{"formula": "interstitial Ru atom in organosilicate glass (SiCOH) with CH3:Si = 1:1", "case": "q = +2 e, Fermi level in mid-gap, arithmetic mean over the global-minimum sites of the cells", "xc": "r2SCAN+rVV10 on r2SCAN geometries", "remark": "not checked against measurements; the glass is a bond-switching model", "formation energy with μ_Ru = E(bulk Ru) [eV]": 7.14, "incorporation energy relative to an isolated Ru atom [eV]": 0.47}
{"formula": "Si–N bond cleavage by H3PO4 together with H3O⁺ in the silicon nitride cluster model Si(NHSiH3)3-NH2 in aqueous solution", "case": "3 additional explicit water molecules, 1 M preassociated etchant, associative pathway", "xc": "r2SCAN-D4/SMD//B3LYP-D4", "remark": "this method missed its lab check; ωB97M-V's Si-N barriers are far below those from measured etch rates", "free energy of activation ΔG_act (25 °C, max. rise from reactants or any prior minimum) [kJ/mol]": 17.3, "log10 of the Eyring rate constant per bond (s⁻¹) at 25 °C and 1 M preassociated etchant": 9.8}
{"formula": "low quartz (silicon dioxide)", "case": "(Mg_Si + F_i) complex, charge -2, spin 1/2, about C1 symmetry, nucleus: Si with 4 O at 1.59 to 1.62 Å, 3.25 Å from the atom with the most spin", "xc": "DD-PBE0 on HSE06 geometries", "remark": "the isotropic part lacks core polarization", "Fermi-contact hyperfine coupling a for silicon-29 [MHz]": 2.68, "²⁹Si anisotropic hyperfine parameter b (with A∥ = a + 2b) [MHz]": -0.39}
{"formula": "O_1 on Ru(0001)", "xc": "r2SCAN+rVV10", "remark": "this method missed its lab check on barriers", "activation energy for adatom hopping along the easiest direction [eV]": 0.770}
{"formula": "gaseous SiCl3N(CH3)2", "xc": "PBE0-D3(BJ)", "shortest carbon-hydrogen distance [Å]": 1.090, "d_max(C-H) [Å]": 1.10, "C-N bond distance [Å]": 1.45, "Si-N bond distance [Å]": 1.69, "shortest silicon-chlorine distance [Å]": 2.040, "d_max(Si-Cl) [Å]": 2.05}
{"formula": "a-In–Ga–Zn–O with cation ratio In:Ga:Zn = 5:1:3", "case": "Zn atom (bonded to 4 O; to 5 O without the defect; 3.11 Å from the defect) at interstitial H (charge -1; as H on metal; nearest metals Zn at 1.7 Å, In at 1.8 Å, Zn at 2.6 Å, Zn at 3.1 Å and Ga at 3.2 Å)", "xc": "r²SCAN", "remark": "not checked against measurements; a learned potential made the glass; usually not the lowest form at this charge; without the cell's charged background, about 0.2 eV higher per unit of positive charge; with the core hole its sign may differ", "initial-state Zn 1s binding energy relative to the average for zinc in the defect-free film [eV]": -0.02, "change in the atom's initial-state Zn 1s binding energy on introducing the defect [eV]": -0.06}
{"formula": "wurtzite Al0.75Sc0.25N with 8.33% La on the cation sublattice", "case": "(0001) film, -1% biaxial strain, one Al32Sc12La4N48 SQS", "xc": "r2SCAN+rVV10", "remark": "not checked against measurements", "longitudinal wave velocity along the c axis at constant electric displacement [km s⁻¹]": 8.57}
{"formula": "m-Hf0.5Zr0.5O2 (111) slab in vacuum (P21/c, 5 cation layers)", "case": "Hf/Zr alternating plane by plane, εxx = εyy = -3%, unpassivated", "xc": "r2SCAN+rVV10", "remark": "the same calculation in HSE06 missed its lab check; the k-mesh can miss a band edge", "ionisation energy from the bulk band edge (face with the higher vacuum level) [eV]": 7.60, "ionization energy (IE) from the bulk VBM to the lower of the two faces' vacuum levels [eV]": 7.56}
{"formula": "clean Si(001)-2×1", "case": "reaction GeH4(g) → GeH3* + H* (dissociative adsorption) at neighbouring atoms of two dimers in one row (bare Ge and bare Ge), 2.36 nm² cell", "xc": "transition-state theory on r2SCAN+rVV10", "remark": "this method missed its lab check on barriers; a state with two lone dangling bonds may have a lower, spin-polarized form", "log10 r (r in s⁻¹ per free site), from the gas phase at 1 Torr and 400 °C": 1.4, "log10 r (r in s⁻¹ per free site), from the gas phase at 1 Torr and 600 °C": 1.8, "log10 r (r in s⁻¹ per free site), from the gas phase at 1 Torr and 800 °C": 2.1, "log10 r (r in s⁻¹ per free site), from the gas phase at 1 Torr and 1000 °C": 2.3, "base-10 logarithm of the rate constant (s⁻¹) at 400 °C, with the adsorbed state as the initial state": 8.0, "base-10 logarithm of the rate constant (s⁻¹) at 600 °C, with the adsorbed state as the initial state": 8.8}
{"formula": "gaseous As(SH)", "case": "name: (sulfanyl)arsenic", "xc": "B2GP-PLYP-D3(BJ)//ωB97X-D3(BJ)", "remark": "the singlet is spin-contaminated, so the true gap is probably about twice this", "ΔE_elec(singlet − triplet) [eV]": 0.22}
{"formula": "a-Si3N4 with 4.3 NH2/nm² and 4.3 NH/nm²", "case": "F atom (in C4F5; bonded to C; F-C 1.31 Å; one of 2 alike) of reacted hexafluorobutadiene (split into C4F5 (on N) and F (on Si)), adsorbate coverage of 0.86 per nm²", "xc": "r2SCAN ΔSCF on r2SCAN+rVV10 geometries", "remark": "not checked against measurements; one small patch, and a learned potential made the glass; the surface is metastable, as it has a lower form; other products may be lower", "F 1s core-level shift relative to F bonded to C in gas-phase C4F6 (heavy-atom neighbor at 1.31 Å) [eV]": -2.28, "initial-state part of the F 1s shift (relative to F bonded to C in gaseous C4F6, 1.31 Å from its heavy neighbour) [eV]": -1.27, "final-state (screening) part of the F 1s shift (relative to F bonded to C in gaseous C4F6, 1.31 Å from its heavy neighbour) [eV]": -1.01}
{"formula": "isolated neutral Zr–Xe atom pair", "case": "zero of energy at infinitely separated atoms, lowest electronic state obtained", "xc": "scalar-relativistic Hartree-Fock", "remark": "not checked against measurements", "E_int at R = 2.4 Å [eV]": 2.652, "E_int at R = 2.6 Å [eV]": 1.380, "E_int at R = 2.8 Å [eV]": 0.744, "E_int at R = 3 Å [eV]": 0.430, "E_int at R = 3.25 Å [eV]": 0.247}
{"formula": "isolated neutral P–Lu atom pair", "case": "zero of energy at infinitely separated atoms, lowest electronic state obtained", "xc": "scalar-relativistic ωB97M-V", "remark": "not checked against measurements", "E_int at R = 0.6 Å [eV]": 818.2, "E_int at R = 0.7 Å [eV]": 480.1, "E_int at R = 0.8 Å [eV]": 297.8, "E_int at R = 0.9 Å [eV]": 189.0, "E_int at R = 1 Å [eV]": 120.2, "E_int at R = 1.1 Å [eV]": 76.24}
{"formula": "gas-phase dissociative ionization e⁻ + EtCHO → CH3CH2CO⁺ + H + 2 e⁻", "case": "parent molecule: propanal", "xc": "r2SCAN-D4//ωB97X-D3(BJ)", "0 K thermochemical limit for the reaction [eV]": 10.48}
{"formula": "clean Si(001)-2×1 with −3.0% in-plane biaxial strain", "case": "reaction P (second layer) + Si (top layer) → P (top layer) + Si (second layer) (direct exchange between the top two layers; the two bonded atoms swap places directly, with no adatom or vacancy to help), 2.22 nm² surface cell", "xc": "RPBE//r2SCAN+rVV10", "remark": "not checked against measurements", "reaction barrier [eV]": 1.07, "ΔE‡_rev [eV]": 1.68}
{"formula": "single silicon solute atom on a substitutional site 4.4 Å below the (110) surface of molybdenum", "xc": "RPBE on rescaled rev-vdW-DF2 geometries", "remark": "the same calculation in rev-vdW-DF2 missed its lab check on pure metals", "E_sub (Si replacing Mo, solid Si and Mo as references) [eV]": -0.43}
{"formula": "cobalt (Co)", "sg": "No. 194", "case": "(10-10) surface plane, 17.0 Å thick slab, relaxed (1×1) surface, cleaved between atomic layers 1.42 Å apart, Co atom 0.62 Å below the topmost atom", "xc": "PBEsol", "outward relaxation relative to the bulk-terminated position [Å]": 0.01, "in-plane displacement from the bulk position [Å]": 0.00, "Bader charge [e]": -0.03, "nearest-neighbor Co-Co distance [Å]": 2.414, "on-site magnetic moment m [μ_B]": 1.69}
{"formula": "a-In–Ga–Zn–O with cation ratio In:Ga:Zn = 2:2:1", "case": "O atom (bonded to 2 In, 1 Ga and 1 Zn; 2.66 Å from the defect) at interstitial H (charge -1; as H on metal; nearest metals In at 1.7 Å, Ga at 2.5 Å, Ga at 2.6 Å, Ga at 3.3 Å and Ga at 3.3 Å)", "xc": "r²SCAN", "remark": "such values missed their lab check; a learned potential made the glass; the structure isn't a minimum in HSE06; usually not the lowest form at this charge", "¹⁷O quadrupole coupling constant (C_Q) [MHz]": -2.34, "ηQ": 0.60}
{"formula": "amorphous In-Ga-Zn oxide (In:Ga:Zn = 2:1:3)", "case": "In atom (bonded to 6 O at 2.03 to 2.39 Å), defect-free, quenched sample 2", "xc": "LAK on r2SCAN geometries", "remark": "such values missed their lab check, which had only other elements; a learned potential made the glass; the sign means little, as η is near 1", "¹¹⁵In quadrupolar coupling constant C_Q [MHz]": 206}
{"formula": "reaction 3 IrCl(CO)3(g) + 13/2 SiH3N(CH3)2(g) → Ir3Si5(s) + 13/2 CH3NCH2(g) + 3/2 SiCl2(g) + 9 CO(g) + 13 H2(g)", "xc": "RPBE//rev-vdW-DF2", "remark": "this method missed its lab check, putting depositions too far uphill", "ΔE_elec of reaction [eV]": 8.88, "free energy of reaction, ΔGr, at 200 °C and a partial pressure of 1 bar for each gas [eV]": -5.48, "free energy of reaction, ΔGr, at 300 °C and a partial pressure of 1 bar for each gas [eV]": -8.04, "free energy of reaction, ΔGr, at 400 °C and a partial pressure of 1 bar for each gas [eV]": -10.61}
{"formula": "a-In–Ga–Zn–O with cation ratio In:Ga:Zn = 5:1:6", "case": "O atom (of a hydroxyl; neighbours Zn at 2.09 Å (which has 4 O), In at 2.32 Å (6 O), In at 2.39 Å (5 O); H at 0.968 Å; 0.97 Å from the defect) at interstitial H (charge +1; as a hydroxyl; nearest metals Zn at 2.6 Å, In at 2.7 Å, In at 2.7 Å, In at 2.9 Å and Zn at 2.9 Å)", "xc": "r2SCAN with a full core hole", "remark": "such values missed their lab check; a learned potential made the glass", "oxygen K-edge absorption threshold shift ΔE relative to the same atom in the absence of the defect [eV]": 1.76, "O K-edge absorption centroid shift relative to the same atom without the defect [eV]": 0.75}
{"formula": "zinc(II) oxide (ZnO)", "case": "V_Zn defect, charge +1, spin 3/2, about C3v symmetry, nucleus: Zn with 4 O at 1.96 to 1.98 Å, 4.84 Å from the atom with the most spin, mean of 6 alike", "xc": "r2SCAN on HSE06 geometries", "remark": "the sign means little, as η is near 1", "eQV_zz/h (⁶⁷Zn) [MHz]": 2.10}
{"formula": "ruthenium aluminide (RuAl)", "sg": "No. 221", "case": "H bound to the Ru vacancy, H coordinated by 1 Ru", "xc": "RPBE on rescaled r2SCAN geometries", "remark": "not checked against measurements", "interstitial H–vacancy binding energy without zero-point correction (positive = attractive) [eV]": 0.52, "Eb(H–vacancy) for interstitial H (positive = bound, incl. r²SCAN ZPE) [eV]": 0.58}
{"formula": "gas-phase dissociative electron attachment e⁻ + MoCl4(NCMe)2 → MoCl4(NCMe)⁻ + MeCN", "case": "NCMe: acetonitrile", "xc": "B2GP-PLYP-D3(BJ)//ωB97X-D3(BJ)", "remark": "not checked against measurements", "0 K thermochemical limit for the reaction [eV]": -1.76}